At the PBEsol level, the band of the bend of OH bonded to Si (mixed with the Si-O stretch of OH bonded to Si; motion of the slab's own bonds; the 3rd highest in wavenumber of 3 such; 2 modes per cell) at the reacting site before the step O-H* + SiMe3(OMe) → O-SiMe2(OMe)* + CH4 on amorphous SiO2 with 4.1 OH per nm² (1.5 nm² cell) (remark: not checked against measurements; one small patch, and a learned potential made the glass) shows a per-cell infrared absorption intensity for light polarized normal to the surface of 86 km/mol.